1. CdNiF₅ [C2/c]: r2SCAN+U mean electron effective mass 1.60 electron masses
2. MgMn₂Sb₄O₁₂ [P1]: r2SCAN+U mean electron effective mass 1.00 electron masses
3. LaSbO₄ [P2₁/c]: DFT (r2SCAN) mean electron effective mass 0.56 electron masses
4. KMnPaO₅ [C2/c]: r2SCAN+U mean electron effective mass 4.30 electron masses
5. LiZnBr₃ [P2₁/m]: r2SCAN+rVV10 mean electron effective mass 0.39 electron masses
6. V₂CoIrSi₂ [Pm]: DFT (r2SCAN) mean electron effective mass 0.44 electron masses
7. RaAl₂O(BO₃)₂ [R32]: DFT (r2SCAN) mean electron effective mass 0.51 electron masses
8. RbNa2InBr4 [P2/m]: r2SCAN+rVV10 mean electron effective mass 0.75 electron masses
9. C₆H₁₄S₂Te [P1̄]: r2SCAN+rVV10 mean electron effective mass 1.30 electron masses
10. Ag2Ga2Se3S [C2]: DFT (r2SCAN) mean electron effective mass 0.14 electron masses
11. LiMgCl₃ [C2/m]: DFT (r2SCAN) mean electron effective mass 0.44 electron masses
12. As2Se3 [R-3m]: r2SCAN+rVV10 mean electron effective mass 0.16 electron masses [measured: As2Se3 (phase not stated): electron mass 0.36 m_e]